Simulation summary

## K2AcLaSe4 (P2/m)
SOGGA results
formation energy: -1.73 eV/atom